| Formula | Space group | Method | Incompressibility [GPa] |
|---|---|---|---|
| WMo2CrN4 | P3m1, #156 | DFT (PBEsol) | 382 |